Calculated properties

Crystal, Space group, Theory, Calculated widest gap near the Fermi level [eV], Calculated gap between filled and empty levels [eV]
monoclinic YScTa2O8, P2, PBE0, 6.580, 6.580